SrPtGe2 [R-3m] by r²SCAN → intensity reflection coefficient at 450 nm 37 %, intensity reflection coefficient at 550 nm 42 %, intensity reflection coefficient at 633 nm 47 %, intensity reflection coefficient at 650 nm 47 %
In2CaTe4 [I422, #97] by HSE06 → calculated min. direct gap 1.65 eV, calculated band-gap energy (incl. SOC) 1.19 eV, calculated lowest direct bandgap including spin-orbit interaction 1.62 eV
GaMg2Sr8 [C2/m, #12] by r²SCAN → cell volume per atom 43.7 A^3/atom
MgRuSi [I4mm] by r²SCAN → reflection dip wavelength λ_dip 540 nm, reflectance at the dip 45 %
Cr2O5 [Pmmn, #59] by r2SCAN+U+rVV10 shifted to the HSE06 gap → long-wavelength refractive index 2.27, clamped-ion dielectric permittivity ε(∞) 5.13, refractive index at a wavelength of 589 nm 2.40, birefringence Δn at long wavelengths 0.117, birefringence at 589 nm 0.093, Abbe number V_d 11
luzonite-type In0.25Ga0.75As by r2SCAN+rVV10 → shear modulus 41.0 GPa, elastic modulus (E) 103 GPa, Poisson ratio 0.26, ρ_calc 5.43 g/cm³, hydrostatic bulk modulus 70.2 GPa, universal anisotropy index A^U 0.47
Al2GeTe4 [I-4] by r2SCAN+rVV10 (remark: elastically unstable) → elastic tensor component C11 40.7 GPa, elastic tensor component C12 18.6 GPa, elastic tensor component C13 26.2 GPa, elastic tensor component C33 32.7 GPa, elastic tensor component C44 4.0 GPa, elastic tensor component C66 -10.2 GPa
C12H14N2O2S2 [P-1, #2] by r2SCAN+rVV10 → mean net atomic charge of C from Bader analysis 0.26 e, mean net atomic charge of H from Bader analysis 0.12 e, mean net atomic charge of O from Bader analysis -1.20 e, mean net atomic charge of N from Bader analysis -1.30 e, mean net atomic charge of S from Bader analysis 0.09 e